{"formula": "CaAl2SnO6", "sg": "R32", "xc": "PBEsol", "conduction-band effective mass [m₀]": 0.29}
{"formula": "HfS2", "sg": "Fd-3m", "xc": "PBE", "conduction-band effective mass [m₀]": 0.32}
{"formula": "Ga₅InN₆", "sg": "R3, no. 146", "xc": "LDA", "conduction-band effective mass [m₀]": 0.15}
{"formula": "ordered Sc₀.₅In₀.₅N", "sg": "P4/mmm, no. 123", "xc": "PBEsol", "conduction-band effective mass [m₀]": 0.11}
{"formula": "ordered Mg₀.₂₅Hg₀.₂₅Zn₀.₅Te", "sg": "Cm, no. 8", "xc": "PBEsol", "conduction-band effective mass [m₀]": 0.04}
{"formula": "MgSiAs₂O₈", "sg": "Amm2, no. 38", "xc": "PBEsol", "conduction-band effective mass [m₀]": 0.39}
{"formula": "YSc₂InN₄", "sg": "R-3m, no. 166", "xc": "optB88-vdW", "conduction-band effective mass [m₀]": 0.40}
{"formula": "ordered Sc₀.₄In₀.₂Al₀.₄N", "sg": "C2/m, no. 12", "case": "+0.5% (010) biaxial strain", "xc": "PBEsol", "conduction-band effective mass [m₀]": 0.56}
{"formula": "Mg4Cd3O7", "sg": "R-3m", "xc": "PBE", "conduction-band effective mass [m₀]": 0.23}
{"formula": "ordered SrHf₀.₅Zr₀.₅O₃", "sg": "P4/mmm, no. 123", "xc": "AM05", "conduction-band effective mass [m₀]": 0.49}
{"formula": "Pb2ZrTiO6", "sg": "I4/m", "xc": "PBEsol", "remark": "doubtful", "conduction-band effective mass [m₀]": 0.79}
{"formula": "LaScBr₄Cl₂", "sg": "Pm, no. 6", "case": "under uniaxial strain of +1.5% in the [001] direction, other dimensions fixed", "xc": "SCAN", "conduction-band effective mass [m₀]": 1.97}
{"formula": "ordered Al₀.₅InGa₀.₅O₃", "sg": "R3, no. 146", "xc": "PBE+D3", "conduction-band effective mass [m₀]": 0.23}
{"formula": "Li₈PbGeO₈", "sg": "Amm2, no. 38", "xc": "PBEsol+U", "conduction-band effective mass [m₀]": 0.62}
{"formula": "CdSnGe₂O₇", "sg": "C2, no. 5", "case": "uniaxial [100] strain of -2%", "xc": "LDA", "conduction-band effective mass [m₀]": 0.24}
{"formula": "TaSbO5", "sg": "Pm", "xc": "PBE", "conduction-band effective mass [m₀]": 0.49}